Calculated properties

B on Si's site near the interface of SiO2 on the polar faces of 4H-SiC (1.5 Å into the amorphous SiO2 from interface 2, the C face, (000-1), of 4H-SiC against SiO2, at a site bonded to 1 C + 3 O) was studied in DFT (r2SCAN) (remark: one site in one model; one charge is only metastable; the same calculation in HSE06 missed its lab check), where its E$_{t}$ − E$_{v}$ (+1/0), 4H-SiC equals -0.16 eV.